Calculated properties

With r2SCAN ΔSCF on r2SCAN+rVV10 geometries, we obtain for a Cl atom (bonded to Si, and to Ti of the surface; Cl-Si 2.47 Å, Cl-surface Ti 2.43 Å; one of 3 alike) of intact adsorbed Si2Cl6 on bare TiN(100) surface (surface concentration Γ = 0.86 nm⁻²) (remark: its lab check passed, but had no case like this; partly dissociated, with a bond stretched by over 18%) a BE(Cl 2p3/2) relative to the Fermi edge with single-line experimental calibration of 198.48 eV.

With scalar-relativistic r2SCAN, we obtain for an isolated pair of neutral As and Bi atoms (lowest electronic state found, head-on collision, by centre-of-mass energy) (remark: not checked against measurements) a r_min(E = 300 eV) of 0.950 Å, a r_min(E = 1000 eV) of 0.705 Å and a r_min(E = 3000 eV) of 0.514 Å.

Calculations on the reaction Sn* + 4 F* + Hhfac(g) → Sn vacancy + SnF3(hfac)(g) + HF(g) at a top Sn atom (originally bonded to 6 F) on SnF4 (001) (lateral cell area of 1.65 nm²) with r2SCAN+rVV10 (remark: this method missed its lab check on which materials etch) yield an overall energy of reaction per atom etched of 4.34 eV.

With r2SCAN+rVV10//rev-vdW-DF2, we obtain for the (10-11) surface of WAl5 in P6322 (outer planes as cut: Al/Al/Al/Al at depths of 0.0/0.3/0.7/1.0 Å) (remark: not checked against measurements) a work function Φ of 4.30 eV.

Calculations on Rh replacing Si (Rh(Si)) in β-silicon nitride (net magnetization 1 μB (q = 0), 2 μB (q = -1)) with HISS (remark: such values missed their lab check) yield an emission bandwidth at 0 K for electron capture by a center of charge 0 of 0.56 eV.

With ωB97M-V//ωB97X-D3(BJ), we obtain for the gas-phase dissociation Al(allyl)3⁻ (rearranged) → Al(allyl)2 + allyl⁻ (remark: not checked against measurements) an energy of dissociation at 0 K of 2.62 eV.

With ωB97X-D3(BJ), we obtain for gaseous WOF4(AsH3)⁻ (doublet, anion of: (arsine)tetrafluorooxotungsten) a smallest fluorine–tungsten–fluorine angle of 86 deg, a largest F–W–F bond angle of 149 deg, a θ_min(F–W–O) of 105 deg and a largest F–W–O bond angle of 106 deg.

With r2SCAN+rVV10, we obtain for Si(OEt)4 adsorbed on bare Ge(100), with buckled dimers (p(2×2)) (coverage 0.78 per nm², intact) a shortest bond from adsorbate O to surface Ge of 2.11 Å, a maximum adsorption-induced Si–O bond length change of 0.060 Å and a maximum adsorption-induced C–O bond length change of 0.045 Å.

With vdW-DF2, we obtain for Ni(CO)4 adsorbed on bare NiAl(110) (coverage 1.08 per nm², intact) (remark: partly dissociated, with a bond stretched by over 18%; at best metastable, as a reacted form is lower in r2SCAN+rVV10) a shortest bond from adsorbate C to surface Ni of 1.84 Å.

With a collision-limit estimate on PBE0-D3(BJ), we obtain for the gas-phase reaction ScCl2(SMe) → ScCl2 + SMe (remark: not checked against measurements) a log₁₀ of the upper-bound high-pressure-limit rate coefficient in s⁻¹ at 200 °C of -20.4, a log₁₀ of the upper-bound high-pressure-limit rate coefficient in s⁻¹ at 300 °C of -13.7 and a log₁₀ of the upper-bound high-pressure-limit rate coefficient in s⁻¹ at 400 °C of -8.9.

Calculations on wurtzite-type AlN with beryllium substituted on 8.33% and silicon on 8.33% of the cation sites (0 GPa, Al40Be4Si4N48 quasirandom supercell, single configuration) with DFT-r2SCAN (remark: not checked against measurements) yield an a of 3.075 Å and a c-axis length of 4.929 Å.

With RPBE//rev-vdW-DF2, we obtain for COH adsorbed on Hf/N-terminated HfN(100) (remark: the same calculation in rev-vdW-DF2 missed its lab check; the program warned about an electronic state) a formation energy w.r.t. CH4(g) + H2O(g) + H2(g) of 3.38 eV.

Calculations on an adlayer of dmbd on Al-terminated RuAl(100) (1.61 nm² cell, dmbd: 2,3-dimethylbutadiene) with optB88-vdW//rev-vdW-DF2 (remark: not checked against measurements; a forced packing, past saturation; lies above a mixture of thinner and denser layers in rev-vdW-DF2) yield an E_ads per adsorbate at 3.1 nm⁻² (average, negative = bound) of -1.37 eV.

With vdW-DF2, we obtain for SiH2(NMe2)2 adsorbed on bare Ir(111) (undissociated, 0.98 molecules/nm²) (remark: the same calculation in r2SCAN+rVV10 missed its lab check; at best metastable, as a reacted form is lower in r2SCAN+rVV10) a binding energy to the surface (negative if bound) of -0.77 eV.

Calculations on L12 ScPd3 in Pm-3m (DFT-r2SCAN optimised crystal structure) with DFT-PBEsol yield a ⟨v_F⟩ of 5.23 ×10⁵ m/s.

With r2SCAN+rVV10, we obtain for the reconstructed hydroxylated (0001) surface of hexagonal La2O3, carrying OH groups, following adsorption of 1.7 HF per nm² (lateral cell area of 1.20 nm²) (remark: a rebuilt layer, which a real surface needn't reach) an E_v of the slab's upper half relative to E_vac of -4.98 eV and a LUMO level of the upper half of the slab relative to vacuum of -0.90 eV.

Calculations on *CH2C + *O → *CHC + *OH on W(110) with RPBE//rev-vdW-DF2 (remark: not checked against measurements) yield a reaction energy at infinite separation of the adsorbed species of 0.20 eV.

With DFT-HSE06, we obtain for Ga on Hf's site in HfZrO4 in Pc (polar orthorhombic phase, Hf and Zr in alternate (001) planes, charge -2, spin 1/2, about C1 symmetry, nucleus: O with 2 Zr at 2.11 to 2.17 Å, 1 Hf at 2.18 Å and 1 Ga at 2.28 Å, 2.28 Å from the atom with the most spin) (remark: this charge is never the stable one) an oxygen-17 hyperfine interaction tensor eigenvalue closest to zero of -78.4 MHz, a principal component of A(¹⁷O) with the second-largest magnitude of -78.5 MHz, a ¹⁷O principal hyperfine coupling constant (largest in magnitude) of -95.5 MHz and a core-polarization contribution to the ¹⁷O isotropic hyperfine coupling constant of 3.26 MHz.

With scalar-relativistic PBE0, we obtain for a pair of neutral F and Rb atoms in vacuum (lowest-energy electronic solution found, vs. two non-interacting atoms) (remark: not checked against measurements) an interaction energy ΔE_int at 1 Å of 49.67 eV, an interaction energy ΔE_int at 1.1 Å of 30.46 eV, an interaction energy ΔE_int at 1.2 Å of 18.83 eV, an interaction energy ΔE_int at 1.3 Å of 11.34 eV, an interaction energy ΔE_int at 1.4 Å of 6.170 eV and an interaction energy ΔE_int at 1.5 Å of 2.472 eV.

With DFT-r2SCAN, we obtain for interstitial Na (Na(i)) in hexagonal molybdenum disilicide (remark: may be far off, from a poor partition) a sodium Bader net charge at a total defect charge of +1 of 0.70 e and a sodium Bader net charge at a total defect charge of 0 of 0.70 e.

Calculations on gaseous OsO3F (name: fluorotrioxoosmium) with ωB97X-D3(BJ) yield a min. Os-O distance (centre to ligand) of 1.680 Å, a longest Os(center)–O(ligand) distance of 1.720 Å, a R_Os–F of 1.866 Å, a θ_min(F–Os–O) of 93 deg, a largest F–Os–O bond angle of 113 deg and a smallest oxygen–osmium–oxygen angle of 109 deg.

Calculations on the electron-attachment-induced cleavage of vapor-phase AlCl(NH2) into neutral Al(NH2) and the atomic chlorine anion with PBE0-D3(BJ)//ωB97X-D3(BJ) (remark: not checked against measurements) yield a reaction threshold energy from thermochemistry at 0 K of -0.10 eV.

Calculations on an extra molybdenum atom in organosilicate glass (SiCOH) in which every Si bears one methyl group (total cell charge 0, mean over cells of the lowest-energy site) with DD-PBE0 on r2SCAN geometries (remark: not checked against measurements; the glass is a bond-switching model) yield an E_sol vs. isolated Mo atom of -0.55 eV.

Calculations on one added water molecule (whole or as two hydroxyls) in amorphous In-Zn oxide (In:Zn = 2:1) (at a site beside a void where it rests at charge 0 as two hydroxyls, with O bonded to Zn at 1.94 Å, In at 2.18 Å, Zn at 2.23 Å, and O bonded to Zn at 2.20 Å, In at 2.20 Å, In at 2.21 Å) with DD-PBE0 (remark: a learned potential made the glass; not checked against measurements, and a related check on crystals missed; one site in one model) yield a ΔE(molecule → 2 OH) of -0.44 eV.

With r2SCAN+rVV10, we obtain for the ligand transfer F* + Si(CH3)4 → CH3* + SiF(CH3)3, which hands CH3 to a top Zr atom (originally bonded to 6 F) on ZrF4 (β polymorph), (-111) surface (lateral cell area of 1.80 nm²) a ZPE correction to the activation energy from the adsorbed state of -0.01 eV, a ZPE(TS) − ZPE(separated reactants) of 0.00 eV, a ΔZPE_ads (before reaction) of 0 eV and a ΔZPE of reaction (separated reactants → separated products) of -0.05 eV.

Calculations on a Zn atom (with a share of the trapped electrons; neighbours O at 1.97, 1.99 and 2.17 Å; nearest metal Ga at 2.66 Å; 1.49 Å from the defect) at an O vacancy (charge 0; the missing O was bonded to 1 Ga and 2 Zn; nearest metals Zn at 1.5 Å, Ga at 1.7 Å, Zn at 1.9 Å, Zn at 3.2 Å and Zn at 3.5 Å) in InGaZnO4 quenched into the amorphous state at 3 K ps⁻¹ with r2SCAN ΔSCF (remark: not checked against measurements; a learned potential made the glass) yield a ΔE_B(Zn 2p) with respect to the pristine-film Zn average of 0.13 eV.

Calculations on TiCl4 adsorbed on the Al-terminated Al3Ti(110) surface with optB88-vdW//rev-vdW-DF2 (remark: the same calculation in rev-vdW-DF2 missed its lab check on binding energies) yield an adsorption free energy in the harmonic approximation at 200 °C and 10 Pa of -1.03 eV, an adsorption free energy in the harmonic approximation at 300 °C and 10 Pa of -0.76 eV and an adsorption free energy in the harmonic approximation at 400 °C and 10 Pa of -0.50 eV.

With rev-vdW-DF2, we obtain for the elementary step WO(OH)* + * → WO2* + H* on tetragonal WSi2(112) with Si termination (remark: this method missed its lab check) an activation energy from the adsorbed reactant of 0.84 eV.

Calculations on CH2 adsorbed on hydroxylated α-Al2O3(0001), with 15.3 bridging OH per nm² (coverage 0.73 per nm², reacted: CH3 (with H from the surface, on O)) with rev-vdW-DF2//r2SCAN+rVV10 (remark: not checked against measurements; other products may be lower) yield a reaction energy for chemisorption from the gas, with reaction at the surface (negative = exothermic) of -4.06 eV.

Calculations on monoclinic (P21/c) Hf0.25Zr0.75O2 with Ce on 6.25% of the cation sites (stress-free, one quasi-random Zr23Hf7Ce2O64 cell) with DFT (LDA) (remark: not checked against measurements) yield a relative energy with respect to the ferroelectric Pca2_1 phase of -27.2 meV per formula unit.

Calculations on the gas-phase reaction W(CO)5 → W(CO)4 + CO with r2SCAN-D4//PBE0-D3(BJ) (remark: this method missed its lab check) yield a bond-breaking enthalpy at 298 K of 200.3 kJ/mol.

Calculations on a Ta vacancy in a stack of amorphous Al2O3 between TaN(001) electrodes with 4.8 more O per nm² (interface 1, electrode-side interfacial plane, coordination 5 N + 1 O, 8.0×10^13 cm^-2) with DFT-HSE06 (remark: one site in one model; only its sign was checked against measurements) yield a change in n-type Schottky barrier height, ΔSBH_n (positive with rising EWF) of 0.23 eV.